compound & symmetry & case & method & remark & result \\
\hline
freestanding (100)-oriented HfO$_{2}$ thin film 3 cation layers thick, cut from the ferroelectric orthorhombic Pca2_1 phase & - & polar axis [001], no adsorbates & one-shot HSE06 on r2SCAN+rVV10 orbitals and geometries & not checked against measurements; it may have no barrier to the lower form; only metastable; the k-mesh can miss a band edge & depth of the bulk conduction band minimum below the mean vacuum level of the two faces 2.11 eV \\
bcc W(110) / Mo-terminated A15 Mo3Al(001) junction & - & ordered bottom → top, 14:4 lateral supercell, strained ≤2.6%, close-packed directions in parallel & DFT-r2SCAN & this method missed its lab check; an idealized interface & work of adhesion of Mo$_{3}$Al on W 4.90 J/m^2 \\
ZrO$_{2}$ in the tetragonal P42/nmc phase with 3.12% strontium and 3.12% molybdenum substitution on the cation sublattice & - & zero pressure, one Zr$_{30}$SrMoO$_{64}$ SQS & DFT-r2SCAN & not checked against measurements & mean high-frequency relative permittivity 5.07 \\
amorphous SiO$_{2}$ with 4.1 OH per 100 Å² of surface & - & bis(ethylcyclopentadienyl)ruthenium adsorbed on a full inhibitor layer of butanoic acid (bound by nPrCOOH + OH* → C4H7O2* + H2O; 3.4 per nm²), less one molecule per cell,, 1.45 nm² surface unit cell, gas-phase pressure of 10 Pa & transition-state theory on ωB97M-V//r2SCAN+rVV10 & not checked against measurements; one patch of a glass that a learned potential made; the slab has a lower form; with estimated vibrations & log10 of the fractional coverage of physisorbed or chemisorbed intact molecules in equilibrium with the gas at 250 °C, not counting reactions -6.4 \\
orthorhombic IrSi & #62 & H bound to the Ir vacancy, H coordination: 1 Ir + 1 Si, incl. E$_{f}$ of the Ir vacancy, μ_H from H$_{2}$(g), μ_Ir from elemental Ir & PBEsol on rescaled r2SCAN geometries & not checked against measurements & heat of solution without zero-point correction 1.67 eV; ZPE-corrected solution energy (ZPE from r2SCAN) 1.74 eV \\
fcc Ir(111) / C54 TiSi2(001) junction & - & listed from the bottom up, matched at 3:1 surface cells, strained by up to 0.7%, close-packed rows parallel, with a the shortest axis and c the longest & DFT-PBEsol & the same calculation in r2SCAN missed its lab check; an idealized interface & work of adhesion of TiSi$_{2}$ on Ir 5.32 J/m^2 \\
Si(100)-2×1:H, with a single H on every dimer atom & - & (cyclopentadienyl)trimethoxohafnium adsorbed, supercell area of 1.18 nm² & r2SCAN+rVV10 & - & change in the cell's dipole moment on adsorption (positive if its positive end points outward) 0.11 e Å; zero-point vibrational energy correction to E$_{ads}$ 0.02 eV; molar entropy of adsorption (harmonic) at 250 °C and 1 bar -219 J/(mol K) \\
InGaZnO$_{4}$ with an amorphous structure & - & reaction Ga-O + HF → Ga-F + H-O of one molecule with one Ga-O bond, at one 1.89 Å bond picked for a low product, with the attacked Ga bonded to 5 O, and the leaving O to 2 Ga and 1 Zn at angles of 96° and 149° to the bond, before the molecule comes & r2SCAN+rVV10 & a learned potential made the glass & net charge on the attacked Ga by Bader partitioning 1.93 e; Bader effective charge of the departing O atom -1.28 e \\
a free-standing (011) film of 8 cation layers cut from polar orthorhombic (Pca21) ZrO2 & - & polar axis c, at +3% biaxial strain, with 1 × (OH⁻ added on the positive face and H⁺ added on the negative face) per 40 Å² cell & r2SCAN+rVV10 & not checked against measurements & average bond length d$_{avg}$ of O coordinated to 2 metal atoms at the surface with positive polarization charge 2.00 Å; mean QTAIM charge of O with 2 nearest-neighbour cations at the polarisation's positive face -1.25 e; average bond length d$_{avg}$ of O coordinated to 3 metal atoms at the surface with positive polarization charge 2.14 Å; mean QTAIM charge of O with 3 nearest-neighbour cations at the polarisation's positive face -1.30 e; mean M–(μ_1-OH) distance on the P+ side 1.94 Å; average Bader charge of OH coordinated to 1 cation on the positively polarized surface -0.63 e \\
bare (0001) surface of α-Al$_{2}$O$_{3}$ & - & band of the antisymmetric C-H stretch of CH3 bonded to Si (the higher in wavenumber of 2 such; 3 modes per cell) at the reacting site after the step SiMe3(NMe2) → SiMe3* + NMe2*, simulation cell of 1.4 nm² & DFT-PBEsol & the product may have lower forms & average interatomic distance in the bonds that stretch 1.099 Å \\
dissociation of Ru(CO)$_{4}$(PH$_{3}$)⁺ into Ru(CO)$_{3}$(PH$_{3}$) and CO⁺ in the gas phase & - & - & ωB97M-V//ωB97X-D3(BJ) & not checked against measurements & dissociation energy D_0 8.64 eV \\
vacuum-separated Hf$_{0.5}$Zr$_{0.5}$O$_{2}$ (001) slab containing 3 cation planes and constructed from the tetragonal structure (space group P42/nmc) & - & indices based on a 3.6 × 3.6 × 5.2 Å unit cell, layered Hf/Zr ordering, bare surfaces & r2SCAN+rVV10 & not checked against measurements & mean nearest-neighbor cation–anion distance in cation layer 1 from the surface (two-face average) 2.039 Å; mean nearest-neighbor cation–anion distance in cation layer 2 from the surface (two-face average) 2.074 Å \\
BuSH adsorbed on bare RuO2(110) & - & molecularly adsorbed at 0.85 per nm² & r2SCAN+rVV10 & this method missed its lab check; the slab's magnetism is unchecked; the slab's magnetism is probably much exaggerated; at best metastable, as a reacted form is lower in r2SCAN+rVV10 & adsorption energy E$_{ads}$ (negative = exothermic) -2.28 eV \\
dangling bond on a Si atom with two Si-Ge bonds and one Si-O bond near the interface of a HfO$_{2}$/SiO$_{2}$ gate stack on Si$_{0.75}$Ge$_{0.25}$(001) pseudomorphically strained to Si & - & 0.4 Å into the Si0.75Ge0.25 from interface 4, the lower (001) face of Si0.75Ge0.25 against SiO2, total charge 0, reaction: among the atoms of Si-H + HCl, a step that breaks Si-H, O-H and Hf-Cl and forms Si-Cl and H-H & DFT-HSE06 & one path at one site in one model; a more direct path may be much lower; not checked against measurements & relative energy of the transition structure (zero: neutral passivated defect alone + gaseous HCl) 0.88 eV \\
gaseous SbMe(iPr) & - & name: isopropyl(methyl)antimony & ωB97M-V//ωB97X-D3(BJ) & not checked against measurements & adiabatic electron affinity 0.96 eV \\
gas-phase dissociative electron attachment e⁻ + AsH2(OEt) → AsH(OEt) + H⁻ & - & - & ωB97M-V//ωB97X-D3(BJ) & not checked against measurements & minimum energy thermochemically required for the reaction at 0 K 2.19 eV \\
Au & Fm-3m & Fe on Au's site & DFT-r2SCAN & a doubtful electronic state; the same calculation in PBEsol missed its lab check & diagonal component of the isotropic elastic dipole tensor, P$_{11}$ = P$_{22}$ = P$_{33}$ (positive for lattice expansion) -3.3 eV \\
dissociative electron ionisation of an isolated TaF$_{5}$(NH$_{3}$) molecule giving neutral TaF$_{4}$(NH$_{3}$), F⁺ and 2 outgoing electrons & - & - & ωB97M-V//ωB97X-D3(BJ) & not checked against measurements & minimum energy thermochemically required for the reaction at 0 K 23.72 eV \\
the gas-phase dissociation InCl(NH3)⁺ → In(NH3) + Cl⁺ & - & - & ωB97M-V//ωB97X-D3(BJ) & not checked against measurements & dissociation energy D_0 9.43 eV \\
[Ni(C$_{6}$H$_{4}$NO$_{2}$)(H$_{2}$O)$_{4}$]⁺(aq) & - & octahedral, triplet, ligand bound by 1 carboxyl O and 1 ring N; ligand, in any protonation state: picolinate & ωB97M-V/SMD//B3LYP-D4 with no outer waters & - & partial charge on Ni from IAO population analysis 1.38 e; intrinsic atomic orbital charge on the picolinate ligand -0.74 e; IAO group charge averaged over the water ligands 0.09 e; most positive H atomic charge (IAO) 0.434 e; atomic spin population of nickel 1.76 \\
H-atom loss on electron ionization of gaseous MoHF (products: MoF⁺ + H + 2 e⁻) & - & - & CCSD(T)//ωB97X-D3(BJ) & not checked against measurements & minimum energy thermochemically required for the reaction at 0 K 10.57 eV \\
B substituting for Si at the (101) twin boundary in MnP-type NiSi & - & 0.99 solute atoms per nm² & PBEsol + Landauer transport & the same calculation in r2SCAN missed its lab check on pure metals' clean boundaries; a lower structure may exist; may not be converged & excess specific resistance relative to the clean boundary 0.14 fΩ m²; area-specific resistance 1.75 fΩ m²; mean electron reflectance 52.5 %; areal Landauer conductance 0.3002 ×10¹⁵ S/m² \\
amorphous Si4O5N2 & - & reaction Si-N + H2O → Si-OH + H-N of one molecule with one Si-N bond, mean over 3 typical bonds & rev-vdW-DF2 on r2SCAN+rVV10 geometries & the same calculation in r2SCAN+rVV10 missed its lab check on reaction energies; a learned potential made the glass; at some sites the attacked bond doesn't fully break & E(product) − E(empty glass) − E(free molecule) 0.57 eV \\
bare RuAl(110) & - & surface Al atom (bonded to 6 Ru and 4 Al, and to Cl of the adsorbate; level with the adsorbate-free surface's top heavy atom) beside reacted AlMeCl2 (split into CH3AlCl (on Ru) and Cl (on Al and Ru)), coverage 1.00 per nm² & r2SCAN ΔSCF on r2SCAN+rVV10 geometries & its lab check passed, but had no case like this; its calibration, in a metal, may not carry over; other products may be lower & Fermi-referenced Al 2p3/2 XPS binding energy calibrated to a single measured peak 72.43 eV \\
S substituting for Ru at the RuAl(110)/Si-terminated 3C-SiC(111) coincidence interface & - & Ru-site substitutional solute 1.1 Å off the interface plane, 1 solute per 1.64 nm², 13:20 surface-cell ratio, 16.1° in-plane rotation, SiC under 0.8% and -1.3% strain & DFT-r2SCAN & not checked against measurements; an idealized interface, with no sites tried inside the SiC; the host has moments that may be an artifact & segregation energy from substitutional solution in the RuAl bulk (negative when the solute is bound) -1.29 eV \\
the reaction SiH3Br* → SiH2Br* + H* on Si-terminated tetragonal WSi2(112) & - & - & harmonic transition-state theory on optB88-vdW//rev-vdW-DF2 & the same calculation in rev-vdW-DF2 missed its lab check on barriers & log10 of the forward rate constant in s⁻¹ at 200 °C 5.9; log10 of the forward rate constant in s⁻¹ at 300 °C 6.9; log10 of the forward rate constant in s⁻¹ at 400 °C 7.5; log10 of the reverse rate coefficient in s⁻¹ per surface site at 300 °C, for unit coverages of the reacting species -2.7; log10 of the reaction probability per incident gas molecule at 300 °C -4.8 \\
rutile SnO$_{2}$ & - & fluorine substitutional on oxygen (F$_{O}$), lowest-energy configuration for each charge state & DD-r2SCAN & not checked against measurements & charge-state +1 relaxation volume, Fermi level pinned to the valence band edge 0.6 Å³; relaxation volume ΔV$_{rel}$ of the +1 charge state, Fermi energy at the conduction band edge 9.2 Å³; change in formation energy per unit tensile biaxial strain in the (001) plane for charge state +1 with the Fermi level at the valence band maximum 7 meV/%; strain derivative of the defect formation energy under uniaxial tension along [100], charge state +1, Fermi level at the VBM 1 meV/% \\
NH$_{2}$/OH/NH-terminated amorphous Si$_{2}$N$_{2}$O (1.7, 3.4 and 3.4 groups/nm², respectively) & - & band of the symmetric Si-N stretch of NH bonded to two Si (one mode per cell), simulation cell of 1.2 nm² & DFT-PBEsol & such values missed their lab check in r2SCAN+rVV10; one small patch, and a learned potential made the glass; less sure, as it couples to atoms that were held & harm. freq. 785 cm⁻¹ \\
Ta-doped Σ11 (113)[1$\bar{1}$0] symmetric tilt grain boundary in fcc Rh & - & one impurity atom per 0.84 nm² & DFT-PBEsol & only its sign in r2SCAN was checked against measurements & ΔW$_{sep}$ per solute atom (Rice-Wang), solute at the most stable site of either fracture surface, negative for embrittlement -0.05 eV \\
tetragonal BaPd$_{2}$P$_{4}$ & #139 & at the r2SCAN equilibrium geometry & PBEsol + Boltzmann transport with a constant mean free path & not checked against measurements & Δρ$_{⊥}$/ρ$_{0}$ (orbital, averaged over three axes, Bλ = 100 T·nm) 3.2 %; Δρ$_{⊥}$/ρ$_{0}$ (orbital, averaged over three axes, Bλ = 1000 T·nm) 89 %; orbital LMR at B × MFP = 100 T nm (mean of three axes) 0.96 %; orbital LMR at B × MFP = 1000 T nm (mean of three axes) 20 % \\
cubic Y$_{2}$O$_{3}$ & #206 & gallium substitutional on yttrium (Ga$_{Y}$), at the 8a Wyckoff position with 6 O nearest neighbours, average distance 2.28 Å & DFT-HSE06 & the host's gap may be too narrow & ε(2-/0) − E$_{v}$ 4.62 eV; E$_{c}$ − ε(2-/0) 1.03 eV \\
CaF2-type CoSi$_{2}$ & - & carbon substitutional on silicon (C$_{Si}$) & DFT-PBEsol & not checked against measurements & P$_{min}$, lowest principal value of the elastic dipole tensor P$_{ij}$ (P > 0 for expansion) -13.1 eV; middle principal value of the elastic dipole tensor P$_{ij}$ (positive = expands the crystal) -13.1 eV; largest principal value of the elastic dipole tensor (positive for lattice expansion) 2.2 eV \\